r2SCAN predicts that RhNbO4 [I41md] has a theoretical density of 6.41 g/cm3, an energy relative to the most stable decomposition products of 12 meV per atom and a cohesive energy (E_coh) of 5.94 eV/atom.

r2SCAN predicts that CuNb29N50 [Amm2] has a theoretical density of 5.57 g/cm3, an energy relative to the most stable decomposition products of 82 meV per atom, a cohesive energy (E_coh) of 6.32 eV/atom and a density of states at the Fermi energy of 0.23 per eV per atom.